Calculated properties

With PET-OMat-S (machine-learned potential), we obtain for Au3Cu8 (C2/m) a volume of 13.6 Å3/atom.
Calculations on a sheet of Se2Zr (P63mc) (4 layers) with r²SCAN+rVV10 yield a cleaving energy of 0.29 J m⁻².
With r2SCAN meta-GGA, we obtain for a (10-10) film of GdLa2O3 (about 9 Å thick (on the ordered crystal's own axes)) a total magnetic moment per atom of 1.21 μ_B/atom.
With DFT (PBEsol), we obtain for W substituting for Mo in Mg2Mo3O8 (P63mc) (1 in 6) (remark: doubtful: this method may have relaxed the cell to another structure than the given one) a substitutional energy of -0.02 eV.
With DFT (PBEsol), we obtain for Ag5SSe2 (Imm2) a N(E) within ~0.2 eV of EF of 0.500 states/eV per atom, an isotropic shear modulus μ (Hill approximation) of 11.37 GPa, a Hill-averaged Young's modulus of 31.64 GPa, a Voigt-Reuss-Hill Poisson ratio ν_VRH of 0.391, a longitudinal sound velocity vl (polycrystalline) of 2.950 km/s and a polycrystalline transverse sound velocity of 1.247 km/s.
With BEEF-vdW, we obtain for a (010)-oriented Ca3Ga4Mg2 surface (C2/m) (9.0 Å film) (remark: doubtful: it includes the strain energy of another functional's geometry) an E_surf of 0.78 J m⁻².
With DFT-LDA, we obtain for a (001)-oriented O5Si2Zn surface (Cmcm) (9.7 Å film) an E_vac − E_CBM of 4.70 eV.
With r2SCAN meta-GGA, we obtain for Ir3La2Si4Ti (C222) a unit-cell parameter a of 5.914 angstrom, a b lattice parameter of 5.928 angstrom and a unit cell dimension c of 10.38 angstrom.
With DFT (PBEsol), we obtain for the (110) surface of VPd2Ag (P4/mmm) (7.8 Å film) a workfunction of 4.66 eV.
Calculations on BiK4Na2P (Amm2) with HSE06 hybrid DFT yield a calculated band gap of 0.49 eV.
With HSE06 hybrid DFT, we obtain for a (110)-oriented ordered Ba0.8Sr0.2Au surface (P4/mmm) (5.5 Å film) (remark: doubtful) a N(E) within ~0.2 eV of EF of 0.733 states/eV per atom.
With r2SCAN meta-GGA, we obtain for a neutral Rh vacancy (next to 2 Co and 10 Rh) in Co2Rh7 (P-31m) (27-atom cell) (remark: not the ground state) a mean outward relaxation of the nearest neighbours around the defect of -0.021 angstrom and a maximum atomic displacement in the host lattice of 0.045 angstrom.
With DFT (PBEsol), we obtain for Ir2NiSc3Sn3 (P-62m) an isotropic shear modulus μ (Hill approximation) of 66.69 GPa, a Hill-averaged Young's modulus of 171.9 GPa, a stiffness matrix element C11 of 249.8 GPa, a stiffness matrix element C12 of 98.54 GPa, a stiffness matrix element C13 of 108.0 GPa and a stiffness matrix element C33 of 141.9 GPa.
With r²SCAN+SOC, we obtain for a (100)-oriented Zn3Zr2 surface (Fdd2) (6.9 Å film) (remark: doubtful: it includes the strain energy of another functional's geometry) an E_surf of 1.80 J m⁻².
Calculations on a (10-10)-oriented Ag3Au2Y3 surface (P-62m) (19.1 Å film) with HSE06 hybrid DFT yield a calculated band gap of 0.00 eV.
Calculations on a (100)-oriented La3Mn2N5 surface (Immm) (5.4 Å film) with r2SCAN meta-GGA (remark: not the ground state) yield a total magnetic moment per atom of 0.51 μ_B/atom.
With DFT (PBEsol), we obtain for Li2O6RuSn (Pnn2) a volume of 10.8 Å3/atom.
Calculations on the (10-10) surface of Ta2CoAl3 (P63/mmc) (13.2 Å film) with r2SCAN meta-GGA yield a workfunction of 4.09 eV.
Calculations on CrIr2Zn (P4/mmm) with GAM yield a N(E) within ~0.4 eV of EF of 0.779 states/eV per atom.
Calculations on SnI2O6F2 (P21) with HSE06+D3 yield an average layer spacing d_avg of 5.050 angstrom.
Calculations on a (100)-oriented Au9Sn surface (C2/m) (9.3 Å film) with HSE06 hybrid DFT (remark: doubtful) yield a N(E) within ~0.2 eV of EF of 0.255 states/eV per atom.
Calculations on Hf2Se6Zr (P-31m) with DFT-LDA (remark: doubtful: it includes the strain energy of another functional's geometry) yield an E_f of -1.33 eV/atom.
Calculations on a neutral Ir-on-Ni antisite in IrNiSi (P4/nmm) (24-atom cell, from the pure elements) with MS-B86bl (remark: doubtful: it includes the strain energy of another functional's geometry) yield a formation enthalpy of 0.59 eV.
Calculations on the (110) surface of RuPdAs (F-43m) (6.1 Å film) with DFT-LDA yield a workfunction of 5.13 eV.